Computed values

Calculations on Ca2Co12P7 [P-6] with r²SCAN yield a formation energy of -0.63 eV per atom. Calculations on Cu2HgGeSe2S2 [C2] with r²SCAN yield a density of 6.01 g/cm³, an energy above competing phases of 19 meV/atom and a cohesive energy of 3.22 eV/atom. Calculations on Ag2HgGeTe2Se2 [C2] with HSE06+D3 yield a computed least direct gap of 0.64 eV, a computed band gap with spin-orbit coupling of 0.48 eV, a density of 6.79 g/cm³ and an energy above competing phases of 44 meV/atom. With DD-RSH-CAM with spin-orbit coupling, we obtain for Sr3WO6 (tristrontium tungstate) [P21/c] a computed band gap of 5.91 eV.